Calculated properties

| Formula | System | Method | Remark | Result |
|---|---|---|---|---|
| unsupported 8-cation-layer ZrO₂ (100) slab cleaved from the tetragonal P42/nmc phase | indexed with a = 3.6 Å, b = 3.6 Å, c = 5.2 Å, coverage of 3 H₂O per 37 Å² on each surface | r2SCAN+rVV10 | not checked against measurements | mean bond distance from surface O to its 3 nearest-neighbor cations 2.12 angstrom; mean QTAIM charge of surface O with 3 nearest-neighbour cations -1.32 e; average bond length of surface OH bonded to 1 metal atom 2.07 angstrom; mean Bader charge of surface μ_1-OH -0.70 e; mean metal–ligand bond length of surface OH species attached to 2 metal centres 2.25 angstrom; Bader group charge averaged over surface OH species with 2-fold cation coordination -0.71 e |
| free-standing (111) slab of monoclinic (P21/c) Hf₀.₅Zr₀.₅O₂ with 2 cation layers | alternating Hf and Zr planes, 4 H₂O adsorbed per 49 Å² cell on each surface | r2SCAN+rVV10 | not checked against measurements; sensitive to the arrangement of H | mean cation–O bond length for 3-coordinate O on the higher-vacuum-level side 2.11 angstrom; average Bader charge of 3-fold cation-coordinated oxygen at the higher-vacuum-level surface -1.31 e; mean cation–O bond length for 4-coordinate O on the higher-vacuum-level side 2.19 angstrom; average Bader charge of 4-fold cation-coordinated oxygen at the higher-vacuum-level surface -1.35 e; average bond distance d_avg on the higher-vacuum-level face for OH coordinated by 1 cation 2.11 angstrom; average Bader charge q(OH) at sites with 1 nearest-neighbour cation on the face of higher vacuum level -0.69 e |
| unsupported 8-cation-layer HfO₂ (100) slab cleaved from the tetragonal P42/nmc phase | indices based on a 3.6 × 3.6 × 5.2 Å unit cell, 2×1 in-plane supercell, no adsorbates | r2SCAN+rVV10 | not checked against measurements; the film left that phase as it relaxed, and what it became depends on the search | mean bond distance from surface O to its 3 nearest-neighbor cations 2.14 angstrom; mean QTAIM charge of surface O with 3 nearest-neighbour cations -1.31 e |